With r2SCAN+rVV10, we obtain for a Fe atom (in FeHS; bonded to S, and to 2 O of the surface) of the adsorbed product of the step O-Fe(C5H5)* + H2S → O-Fe(SH)* + CpH (earlier: FeCp2 binds at O-H and loses Cp as CpH) on (101) surface of α-cristobalite SiO2 with a single-silanol density of 4.9 nm⁻² (coverage 0.61 per nm²) (remark: the product may have lower forms) a d(Fe–S) of 2.24 Å, a closest Fe–O contact distance to the surface of 1.82 Å, a maximum Fe–O bond distance to the substrate of 2.08 Å and a Δz above the uppermost heavy atom of the adsorbate-free surface of 0.5 Å.